Computed values

According to DFT (r2SCAN), the bcc Mo Σ3(110) twist GB with Cl solute (number of solute atoms per unit GB area = 1.19 nm⁻²) (remark: this method missed its lab check) has a segregation energy from its most stable site in bulk Mo (negative if bound) (most stable site) of -0.61 eV.